Calculated properties

At the GGA-PBEsol level, AlN:Zr with compensating cation vacancies, layered hexagonal with the layers fixed flat, cation-site fractions 18.8% Zr and 6.25% vacant (0 GPa, Al$_{36}$Zr$_9$N$_{48}$ quasirandom supercell, single configuration) (remark: not checked against measurements) shows a lattice constant a of 3.393 Å and a lattice constant c of 4.285 Å. At the r2SCAN+rVV10//rev-vdW-DF2 level, CH$_3$Br(ads) → CH$_3$(ads) + Br(ads) on ε-TaN(10$\bar{1}$1) (N termination) (remark: the same calculation in rev-vdW-DF2 missed its lab check) shows an activation barrier from the adsorbed reactant of 0.00 eV and an energy of the transition state relative to the gas-phase reactant of -1.39 eV. At the HSE06 on r2SCAN geometries level, a Ga atom (bonded to 4 O; 2.44 Å from the defect) at interstitial H (charge +1; as a hydroxyl; nearest metals Ga at 2.4 Å, Zn at 2.5 Å, Zn at 2.6 Å, Zn at 3.1 Å and Ga at 3.2 Å) in a-InGaZnO (In:Ga:Zn = 5:1:3) (remark: such values missed their lab check; a learned potential made the glass; includes a lasting rearrangement of the glass) shows a quadrupole coupling C_Q of ⁷¹Ga of 12.8 MHz. According to CCSD(T)//PBE0-D3(BJ), the gas-phase reaction Si(SiH3)Cl3 → Si(SiH3)Cl2 + Cl has a bond dissociation enthalpy at 298 K of 444.4 kJ/mol. At the CCSD(T)//ωB97X-D3(BJ) level, the gas-phase dissociative electron attachment e⁻ + SiHEt → SiEt⁻ + H (remark: not checked against measurements) shows a thermochemical threshold energy at 0 K of 2.29 eV. According to optB88-vdW//rev-vdW-DF2, the reaction Ru(acac)2* + H* → Ru(acac)* + Hacac* on Ru(0001) (Hacac: acetylacetone (enol), acac: acetylacetonate) (remark: this method puts whole depositions too far uphill) has a reaction energy (each species adsorbed separately) of 0.65 eV. At the RPBE ΔSCF on r2SCAN+rVV10 geometries level, a surface Ir atom (bonded to 6 O; 1.2 Å below the surface's top heavy atom; one of 6 alike) of bare IrO2(110) (remark: its lab check passed, but had no case like this; the thin slab distorts; its calibration, in a metal, may not carry over) shows a core-level Ir 4f7/2 binding energy (from the Fermi level, calibrated to one measured line) of 61.71 eV. According to r2SCAN with HSE06 band edges + a polaron self-interaction correction, interstitial Na in Pb2ZrTiO6 (R3m) (remark: a lower state may be missing; such peaks were too low in GaN) has an emission peak if radiative (hole capture at charge 0) of 2.56 eV. At the harmonic transition-state theory on optB88-vdW//rev-vdW-DF2 level, CHCC* → CH* + C2* on Al/Ir-terminated IrAl(110) (remark: the same calculation in rev-vdW-DF2 missed its lab check on barriers) shows a log10 of the forward rate constant in s⁻¹ (200 °C) of 3.1, a log10 of the forward rate constant in s⁻¹ (300 °C) of 4.8, a log10 of the forward rate constant in s⁻¹ (400 °C) of 6.0 and a log10 of the backward rate constant in s⁻¹ (300 °C, per site at unit coverages) of 2.8. According to ωB97X-D3(BJ), the reactant complex of the gas-phase protolysis MoO2Cl2 + (CH3)2NNH2 → MoO2(CH3N(CH3)NH)Cl + HCl (singlet state) has an entropy at 298 K and 1 bar relative to the separated reactants of -187.9 J/(mol K) and a total Hirshfeld charge on the first reactant's atoms of -0.25 e. According to transition-state theory on ωB97M-V//r2SCAN+rVV10, the reaction O-H* + AlHMe2 → O-AlMe2* + H2 (AlHMe2 = hydridodimethylaluminium) on methylated amorphous SiO2 (a model of SiOCH), with 2.8 Si-CH3 and 1.4 OH per nm² (1.45 nm² cell, gas at 10 Pa) (remark: r2SCAN+rVV10 missed its lab check on sticking probabilities; one patch of a glass that a learned potential made; the slab may have a lower form) has a Arrhenius activation energy of the reaction from the adsorbed state (250 °C) of 0.43 eV, a log10 of the rate constant of the reaction from the adsorbed state in s⁻¹ (250 °C) of 8.7, a log10 of the reverse rate constant in s⁻¹ (250 °C) of -1.8 and a log10 of the reaction probability per collision (250 °C) of -0.1. At the rev-vdW-DF2//r2SCAN+rVV10 level, the etch step Cl2(g) → Cl (on 1 Al and 1 N) + Cl (on 1 Al) (Cl2 breaking its Cl-Cl bond) on bare AlN(10-10) (0.93 nm² cell) (remark: not checked against measurements) shows an adsorption energy before reaction (negative if bound) of -1.22 eV and a reaction energy (from the separated reactants to the product) of -2.91 eV. At the LAK on r2SCAN geometries level, an O atom (bonded to 2 In and 1 Ga; 3.45 Å from the defect) at an O vacancy (charge 0; the missing O was bonded to 4 In; nearest metals In at 1.7 Å, In at 1.9 Å, In at 2.4 Å, In at 2.7 Å and In at 3.6 Å) in a-InGaZnO (In:Ga:Zn = 2:1:1) (remark: such values missed their lab check; a learned potential made the glass) shows a quadrupole coupling C_Q of ¹⁷O of 4.38 MHz. According to B3LYP-D4/C-PCM, the first intermediate in the aqueous cleavage of the B-O bond of B(OH)2-OB(OH)2 (a cluster model of B2O3) by H3PO4 (3 further explicit waters, etchant at 1 mol/L, associative path; at this point: adduct) has a B-O distance (bond to the leaving group) of 1.459 Å. At the HSE06 hybrid DFT level, F-decorated O vacancy near the interface of amorphous HfO$_2$ on amorphous In$_2$O$_3$ (6.5 Å into the a-In$_2$O$_3$ from interface 1) (remark: one site in one model; a lower structure may be missing; not checked against measurements) shows a binding energy (positive if bound) relative to a free F atom (Fermi level at the VBM of amorphous In2O3) of 3.14 eV, a binding energy (positive if bound) relative to a free F atom (Fermi level at mid-gap of amorphous In2O3) of 4.16 eV and a binding energy (positive if bound) relative to a free F atom (Fermi level at the CBM of amorphous In2O3) of 5.18 eV. According to GGA-PBEsol, Rh_2 on clean β-Si$_3$N$_4$(0001) (most stable configuration found, no reaction with the surface) (remark: the same calculation in r2SCAN+rVV10 missed its lab check; the surface is metastable, as it has a lower form) has a binding energy per atom against isolated adatoms (positive if bound) of 0.13 eV, an energy to detach one atom as an isolated adatom of 0.25 eV, an energy per atom relative to the bulk metal of 0.67 eV and a binding energy per atom against free atoms (positive if bound) of 6.01 eV. At the RPBE//rev-vdW-DF2 level, the HF(a) → F(a) + H(a) dissociation step on the Al/Ni-terminated NiAl(110) facet (remark: not checked against measurements) shows a reaction energy (each species adsorbed separately) of -0.93 eV. At the r2SCAN molecular dynamics level, the recoil ejection of OH from the surface of amorphous HfO2 with 6.7 OH per nm² (kick along the outward normal to the group OH as a whole, which has 1 O-Hf bond to the surface and whose O lies 0.54 Å below the highest atom, 1.19 nm² cell at 0 K, one trajectory after a recoil of 6.675 eV) (remark: a learned potential made the glass) shows a magnetic moment within the OH's atomic spheres (at 6.35 fs) of 0.00 μB, a magnetic moment within the OH's atomic spheres (at 13.46 fs) of 0.00 μB, a magnetic moment within the OH's atomic spheres (at 20.19 fs) of 0.00 μB, a magnetic moment within the OH's atomic spheres (at 29.11 fs) of 0.00 μB, a magnetic moment within the OH's atomic spheres (at 39.61 fs) of 0.00 μB and a magnetic moment within the OH's atomic spheres (at 51.61 fs) of 0.33 μB. At the detailed balance with unit sticking on r2SCAN+rVV10//rev-vdW-DF2 level, IrCp(CO)2 adsorbed on Ir(111) (remark: the same calculation in rev-vdW-DF2 missed its lab check on binding energies) shows a log10 of the desorption rate constant in s⁻¹ (200 °C) of -24.1, a log10 of the desorption rate constant in s⁻¹ (300 °C) of -16.6 and a log10 of the desorption rate constant in s⁻¹ (400 °C) of -11.3. At the ωB97X-D3(BJ) level, gaseous 2-C5F8⁻ (doublet, anion of: octafluoro-2-pentyne) shows a zero-point energy of 1.346 eV. At the ωB97M-V//ωB97X-D3(BJ) level, the gas-phase ion-pair dissociation e⁻ + CH$_3$Cl → CH$_3$⁺ + Cl⁻ + e⁻ (remark: not checked against measurements) shows a thermochemical threshold energy at 0 K of 9.73 eV. According to ωB97M-V//ωB97X-D3(BJ), the gas-phase dissociative ionization e⁻ + GaMe(iBu) → Ga(iBu)⁺ + CH3 + 2 e⁻ (remark: not checked against measurements) has a thermochemical threshold energy at 0 K of 8.63 eV. According to HSE06 hybrid DFT, the W$_\text{i}$ defect in 4H-SiC (remark: a lower state may be missing; this method missed its lab check) has a lowest stable charge of 0.00 e. At the r2SCAN meta-GGA level, wurtzite GaN with 33.3% Sc on the cation sublattice ((0001) film, biaxial strain ε = -1%, one Ga$_{32}$Sc$_{16}$N$_{48}$ quasirandom cell, no domain walls) (remark: not checked against measurements) shows an elastic constant C11 of 294 GPa, an elastic constant C12 of 146 GPa, an elastic constant C13 of 125 GPa, an elastic constant C33 of 260 GPa and an elastic constant C44 of 73 GPa. According to r2SCAN-D4//ωB97X-D3(BJ), the electron-capture-induced dissociation of vapor-phase Ir(O$_2$CH) into O$_2$CH and Ir⁻ (remark: not checked against measurements; a ground state's spin is unsure) has a thermochemical threshold energy at 0 K of 1.47 eV. According to DFT-LDA, polar orthorhombic (Pca21) HfO$_2$ with Ga on 12.5% of the cation sites and Ta on 12.5% of the cation sites (0 GPa, one Hf$_{24}$Ga$_4$Ta$_4$O$_{64}$ quasirandom supercell, spatially uniform +P to −P switching, tetragonal pathway) (remark: the same calculation in r2SCAN+rVV10 missed its lab check; the tetragonal structure is distorted; real films switch at far lower fields) has an intrinsic coercive field from the path's steepest slope (forward) of 9.4 MV/cm and an intrinsic coercive field from the path's steepest slope (backward) of 11.4 MV/cm. According to transition-state theory on rev-vdW-DF2//r2SCAN+rVV10, tricarbonyl(trimethylenemethane)ruthenium adsorbed on a full inhibitor layer of acetylacetone (enol) (bound by Hacac → C5H7O2* + ½ H2; 2.7 per nm²), less one molecule per cell, on clean (110) surface of tungsten (in-plane cell area 1.48 nm², pressure of the gas 10 Pa) (remark: not checked against measurements; with estimated vibrations) has a log10 of the equilibrium fractional coverage by the intact molecule, ignoring reactions (250 °C) of 0.0. According to LAK on r2SCAN geometries, an O atom (bonded to 3 In and 1 Ga; 3.91 Å from the defect) at interstitial H (charge -1; as a hydroxyl; nearest metals Ga at 2.4 Å, Zn at 2.6 Å, In at 2.8 Å, Zn at 3.3 Å and Zn at 3.4 Å) in low-density a-InGaZnO$_4$ (ρ = 4.75 g/cm³) (remark: such values missed their lab check; a learned potential made the glass; metals trap two of the electrons, and in HSE06 such forms are almost never as stable as charge +1; includes a lasting rearrangement of the glass) has a quadrupole coupling C_Q of ¹⁷O of -3.87 MHz. According to rev-vdW-DF2//r2SCAN+rVV10, the reaction SiHCl(g) → SiHCl* (addition to dangling bonds; the Si atom bridges the two sites) at the two atoms of one dimer (bare Ge and bare Ge) on H/Si(001)-(2×1), H-covered everywhere but the reaction site (2.36 nm² surface cell) (remark: not checked against measurements; other bonds change too) has a reaction energy (from the separated reactants to the product) of -1.78 eV. At the r2SCAN+rVV10 level, a slab model of the orthorhombic Pca21 ZrO$_2$ (101) surface (free-standing, 7 cation layers) (polar along c, both faces bare) (remark: not checked against measurements; it may have no barrier to the lower form; only metastable) shows a vacuum level at the polarization's positive face minus that at its negative face of -1.42 eV. According to r2SCAN on r2SCAN+rVV10 geometries, one HF molecule in amorphous organosilicate dielectric (SiCOH) averaging 0.33 methyl groups per silicon atom (simulated as Si$_{30}$C$_{10}$O$_{55}$H$_{30}$) (most favorable site in one cell, center to nearest glass atom 2.62 Å before insertion, shortest contact after insertion 1.67 Å for H–O) (remark: not checked against measurements; the glass is a bond-switching model) has a solution energy (from the free gas, negative if bound) of -0.44 eV. At the scalar-relativistic Hartree-Fock level, a free pair of neutral yttrium and lead atoms (lowest-lying state found, measured from the free-atom dissociation limit) (remark: not checked against measurements) shows an interaction energy (0.35 Å apart) of 10803.4 eV, an interaction energy (0.4 Å apart) of 7452.6 eV, an interaction energy (0.45 Å apart) of 5223.7 eV, an interaction energy (0.5 Å apart) of 3737.5 eV, an interaction energy (0.6 Å apart) of 2060.7 eV and an interaction energy (0.7 Å apart) of 1218.1 eV.